Cs₂MnF₆ in Fm-3m, #225 | r²SCAN | largest spin moment on one atom: 2.781 μB
Si₁₂ON₁₅ in Pm, #6 | PBE (remark: doubtful) | largest spin moment on one atom: 0.007 μB
CsRbNi₂Cl₆ in P-6m2, #187 | HSE06 | largest spin moment on one atom: 1.685 μB
CdMnSe₂ in Cm, #8 | PBEsol | largest spin moment on one atom: 4.021 μB
NiBi₂TiS₆ in R3, #146 | r²SCAN (remark: not the ground state) | largest spin moment on one atom: 1.348 μB
Li2CrO3 in Cc, (010) surface, 8.4 Å film | LDA | largest spin moment on one atom: 2.631 μB
In₂AlN₃ in P3m1, #156, neutral In vacancy (site 1 of 2), supercell of 24 atoms | r²SCAN (remark: doubtful) | largest spin moment on one atom: 0.554 μB
HfWO₅ in Pmma, #51, Nb incorporated on the W sublattice, 1/4 substitution | PBE | largest spin moment on one atom: 0.102 μB
Sr₂FeO₃Cl(100) slab in P4/nmm, #129, 7.7 Å thick film | HSEsol (remark: not the ground state; doubtful: differences from other cells or methods may come from unequal k-meshes, smearings or other settings) | largest spin moment on one atom: 3.884 μB
H2PbFe2As2O10 in C2/m | r²SCAN (remark: not the ground state) | largest spin moment on one atom: 3.953 μB
C in Fmmm, neutral C interstitial, 24-atom cell | r²SCAN+rVV10 | largest spin moment on one atom: 0.189 μB
Zr2TiSe6, neutral Ti vacancy in a sheet, 36-atom cell | HSE06 | largest spin moment on one atom: 0.000 μB